Simulation summary

## monoclinic Ba<sub>2</sub>Mn<sub>2</sub>Rh<sub>2</sub>As<sub>3</sub>P (C2, monoclinic)
DFT-PBEsol results
electronic density of states near the Fermi level (within about 0.4 eV): 0.689 states/eV per atom
ΔE<sub>mix</sub> vs. I-4m2 BaMnRhP<sub>2</sub> and I-4m2 BaMnRhAs<sub>2</sub>: 9.589 meV per atom

## Ta2WMoS8 (P3m1), Sb substituting for Ta (site 1 of 2), 1 in 6
v2-sregTM results
electronic density of states near the Fermi level (within about 0.4 eV): 0.297 states/eV per atom

## rhombohedral Y<sub>8</sub>SbAs<sub>3</sub>Te<sub>4</sub> (R-3m, rhombohedral), neutral arsenic monovacancy, periodic cell with 32 atoms
DFT-r2SCAN results
electronic density of states near the Fermi level (within about 0.4 eV): 0.419 states/eV per atom

## tetragonal SrIr<sub>2</sub>Si<sub>2</sub> (I4/mmm, tetragonal), neutral silicon monovacancy, periodic cell with 45 atoms
DFT-r2SCAN results
electronic density of states near the Fermi level (within about 0.4 eV): 0.308 states/eV per atom

## rhombohedral TaS<sub>2</sub> (R-3m, rhombohedral)
BEEF-vdW results
electronic density of states near the Fermi level (within about 0.4 eV): 0.454 states/eV per atom

## trigonal Co<sub>3</sub>Pd<sub>2</sub>Ni<sub>3</sub> (P3m1, trigonal)
DFT-r2SCAN results
electronic density of states near the Fermi level (within about 0.4 eV): 1.015 states/eV per atom
spin polarization near the Fermi level: -70.90 %
largest on-site spin moment: 2.015 Bohr magnetons

## orthorhombic Cu<sub>3</sub>SbSe<sub>4</sub> (Pmm2, orthorhombic)
DFT-PBEsol results
electronic density of states near the Fermi level (within about 0.4 eV): 0.516 states/eV per atom

## triclinic HfZrSn<sub>2</sub>Se<sub>8</sub> (P-1, triclinic)
rMS-RPBEl results
electronic density of states near the Fermi level (within about 0.4 eV): 0.275 states/eV per atom